Simulation summary

* tetragonal AlOF (I4$_1$md): r²SCAN+D4 magnetization M 0.00 μB per atom
* Tl3CoCl5 (I4/mcm): PBE calculated density 5.22 g cm⁻³, energy relative to competing phases 8 meV per atom, energy of cohesion 2.95 eV/atom